hexagonal Mg₆GaSb (P6̄m2), at the lattice parameters of In₆GaSb
functional: LDA+SOC
calculated bandgap energy: 0.00 eV

CdCl2-type magnesium chloride, at a pressure of 4 GPa
functional: r²SCAN+rVV10
calculated bandgap energy: 6.60 eV
measured: MgCl2 (R-3m) at ambient pressure: band gap = 9.2 eV

trigonal CaMg₂Bi₂ (P3̄m1), +0.5% uniaxial deformation along [11̄00]
functional: DFT (r2SCAN)
calculated bandgap energy: 1.07 eV

HfZrGe2O8 (I-4m2)
functional: HSE06@PBE
calculated bandgap energy: 5.98 eV

HfZrO4 (P-4m2)
functional: PBE0+D3(BJ)-ATM
calculated bandgap energy: 6.68 eV

rhombohedral ScGaO₃ (R32)
functional: LAK
calculated bandgap energy: 4.89 eV

GeSiO4 (C2)
functional: HSE06@PBE
calculated bandgap energy: 6.02 eV

GeTe (germanium telluride), free-standing 2D crystal
functional: DFT-LDA
calculated bandgap energy: 0.63 eV